Simulation summary

[HSEsol+SOC] hafnium titanium oxide (HfTi2O), (100)-oriented film, about 9 Å thick (on the ordered crystal's own axes): calculated band-gap energy = 0.0 eV
[HSE06] PbGe3Se3Te (space group #8) (remark: doubtful: the cells may differ in a second way, such as a distortion that only some of them made, so their differences needn't come from the stated change): calculated band-gap energy = 0.5 eV
[r2SCAN] Hf-Rh-Co-Al compound Hf3RhCo2Al3, (10-10)-oriented film, about 12 Å thick (on the ordered crystal's own axes), with Zr for the outermost Hf: calculated band-gap energy = 0.0 eV
[MS-B86bl] Rb, (001) film, about 11 Å thick, with In for the outermost Rb: calculated band-gap energy = 0.0 eV